{"formula": "the gas-phase reaction TiHBr3 → TiBr2 + HBr", "xc": "r²SCAN-D4//PBE0-D3(BJ)", "remark": "not checked against measurements; the saddle lies below the separated products; the functionals disagree widely; the program warned about an electronic state; the products need a change of spin", "single-step enthalpy barrier at 298 K [kJ mol⁻¹]": 235.8}
{"formula": "amorphous SiO2 with 4.1 Si-CH3 groups/nm²", "case": "surface Si atom (bonded to 4 O; 2.2 Å below the adsorbate-free surface's top heavy atom) beside reacted hexafluorobutadiene (split into C5H3F5 (with CH3 from the slab, with no bond to the surface) and F (on Si)), at a coverage of 0.69/nm²", "xc": "r²SCAN+rVV10", "remark": "one small patch, and a learned potential made the glass; other products may be lower", "shortest Si–O bond length [Å]": 1.60, "maximum Si–O bond length [Å]": 1.64}
{"formula": "amorphous InGaZnO4 of low density (4.75 g/cm³)", "case": "Ga atom (bonded to 4 O at 1.78 to 1.89 Å), defect-free, quenched sample 6", "xc": "DFT-r2SCAN", "remark": "such values missed their lab check; a learned potential made the glass", "NQCC C_Q for Ga-71 [MHz]": -18.7, "electric-field-gradient (EFG) asymmetry η": 0.21}
{"formula": "a-Al2O3 (7.2 OH/nm²)", "case": "MoCl5 adsorbed on a full inhibitor layer of methanesulfonic acid (bound by MeSO3H + OH* → CH3SO3* + H2O; 3.6 per nm²), less one molecule per cell,, cell footprint 1.11 nm², gas pressure set to 10 Pa", "xc": "transition-state theory on r²SCAN+rVV10", "remark": "not checked against measurements; one patch of a glass that a learned potential made; the adsorbed precursor has a lower state, perhaps behind a barrier; the slab has a lower form; with estimated vibrations", "log10 of the equilibrium site occupancy (fraction of sites) by the intact molecule at 400 °C, neglecting reactions": -4.9}
{"formula": "clean Cu(111)", "case": "band of the N-C stretch of C bonded to two C and N (mixed with the skeletal bend at C bonded to two C and N; C-C stretch of CH bonded to two C; one mode per cell) at the reacting site after the step aniline → NHPh* + H* (aniline dissociates at a bond to H), supercell cross-section 0.9 nm²", "xc": "rev-vdW-DF2", "remark": "the product may have lower forms", "average bond length for the stretching mode [Å]": 1.415}
{"formula": "Rh", "sg": "Fm-3m", "case": "Cd(Rh) center", "xc": "DFT-PBEsol", "remark": "this method missed its lab check", "triply degenerate eigenvalue of the elastic dipole tensor (> 0 for dilatation of the crystal) [eV]": 8.4}
{"formula": "aqueous cleavage of the Si-O bond of Si(OH)3-OH by HF with H3PO4", "case": "explicit solvation by 3 extra waters, 1 molar etchant in preassociated form, associative channel", "xc": "ωB97M-V/C-PCM//B3LYP-D4", "remark": "this method missed its lab check", "largest free energy barrier at 25 °C measured from the reactants or any preceding minimum [kJ mol⁻¹]": 64.8, "log₁₀(k_TST/s⁻¹) per bond (25 °C, [preassociated etchant] = 1 M)": 1.4}
{"formula": "HfO2", "sg": "Pca21", "case": "Y(Hf) center, optimal growth conditions for doping, Y at -8.42 eV and Hf at -9.15 eV on a chemical-potential scale where the pure elements are 0", "xc": "r²SCAN with HSE06 band edges + a polaron self-interaction correction", "remark": "not checked against measurements", "formation energy (charge 0, Fermi level at VBM) [eV]": 2.00}